compound & symmetry & method & remark & net magnetization [μB/atom] \\
\hline
CaCuSb & P63/mmc & r²SCAN+rVV10 & - & 0.00 \\
SrGe2 & Pnma & r2SCAN & - & 0.00 \\
BaSrNiWO6 & F-43m & r²SCAN+U & - & 0.00 \\
Fe13Pt3 & Pm-3m & r2SCAN & - & 2.44 \\
Ga2GeTe & I-42d & r2SCAN & - & 0.00 \\
YFe5B2 & Immm & r2SCAN & - & 1.33 \\
C3H9O3NS & P212121 & r²SCAN+D4 & - & 0.00 \\
Rh7Pt & Fm-3m & r2SCAN & - & 0.00 \\
Cu5Cr2O10 & P-1 & r2SCAN & the magnetic order is undecided & 0.18 \\
Sc3Ni2Ir & P-3m1 & r2SCAN & - & 0.02 \\
AlPSe2S2 & C2 & HSE06 & - & 0.00 \\
Pd3Si & Pm-3m & r2SCAN & - & 0.00 \\